Computed values

dolomite-type MgSrC2O6; hybrid DFT (HSE06); formation energy from the elements -2.3 eV atom⁻¹